{"compound": "LaYTa2O8", "space_group": "C2", "system": "+1% biaxial strain in the (001) plane", "method": "r2SCAN", "distance from Y to its farthest first-shell neighbor [angstrom]": 2.501, "out-of-plane strain normal to (001) [%]": -0.900}